DFT results

r2SCAN predicts that CoNiSc2 (space group P4/mmm, No. 123) has an average interband ε₂ between 800 and 2500 nm of 14.
r2SCAN predicts that hafnium digermanide (HfGe2) (space group Fddd, No. 70) has an average interband ε₂ between 800 and 2500 nm of 31.
r2SCAN predicts that Co4Ga11Mg (space group P2/m, No. 10) has an average interband ε₂ between 800 and 2500 nm of 19.
r2SCAN gives AuCuHf (space group I4mm, No. 107) an average interband ε₂ between 800 and 2500 nm of 24.
r2SCAN gives La2Ni2Zn (space group Immm) an average interband ε₂ between 800 and 2500 nm of 39.
r2SCAN predicts that ZrMoSi (space group I4/mmm) has an average interband ε₂ between 800 and 2500 nm of 37.
r2SCAN gives Al3CoGe2Y3 (space group P-62m, No. 189) an average interband ε₂ between 800 and 2500 nm of 14.
r2SCAN+rVV10 predicts that BiCTi2 (space group Pmmn, No. 59) has an average interband ε₂ between 800 and 2500 nm of 27.
r2SCAN gives Al2Nb2Zr (space group P4/mbm, No. 127) an average interband ε₂ between 800 and 2500 nm of 22.
r2SCAN gives ScZr2Co (space group Pnma) an average interband ε₂ between 800 and 2500 nm of 44.
r2SCAN gives Nb2RhTe4 (space group C2/m, No. 12) an average interband ε₂ between 800 and 2500 nm of 22.
r2SCAN gives C2In2Nb3Ta (space group P3m1, No. 156) an average interband ε₂ between 800 and 2500 nm of 25.
r2SCAN predicts that hafnium diphosphide (HfP2) (space group Pnma, No. 62) has an average interband ε₂ between 800 and 2500 nm of 24.
r2SCAN predicts that La2PtRh (space group Amm2, No. 38) has an average interband ε₂ between 800 and 2500 nm of 24.
r2SCAN gives Ag2Ge4La3Pt2 (space group Immm, No. 71) an average interband ε₂ between 800 and 2500 nm of 25.
r2SCAN gives Ga3PdZr2 (space group P63/mmc, No. 194) an average interband ε₂ between 800 and 2500 nm of 36.
r2SCAN gives Ba2InPt2Sn3 (space group Cm, No. 8) an average interband ε₂ between 800 and 2500 nm of 24.
r2SCAN gives ZrCrAl6 (space group P4/mmm) an average interband ε₂ between 800 and 2500 nm of 25.
r2SCAN gives Pd6Al (space group R-3m) an average interband ε₂ between 800 and 2500 nm of 44.
r2SCAN predicts that LaIrGa (space group Pnma) has an average interband ε₂ between 800 and 2500 nm of 38.
r2SCAN predicts that La3Pd7Ga2 (space group I4/mmm) has an average interband ε₂ between 800 and 2500 nm of 28.
r2SCAN gives CuNi3 (space group Pmm2, No. 25) an average interband ε₂ between 800 and 2500 nm of 42.
r2SCAN gives Nb3CSb (space group Cmcm) an average interband ε₂ between 800 and 2500 nm of 43.
r2SCAN gives GaRh5Ti2 (space group Pbam, No. 55) an average interband ε₂ between 800 and 2500 nm of 36.